Simulation summary

Task: estimate the GGA-PBEsol result for a neutral Ti vacancy (8-fold site) in Ti2Ge [P4/nmm] (24-atom cell, Ti-rich).
Answer: formation enthalpy 1.66 eV

Task: estimate the r²SCAN result for a neutral Ru-on-Ir antisite in MgRuIrGe [F-43m] (32-atom cell, from the pure elements).
Answer: formation enthalpy 0.74 eV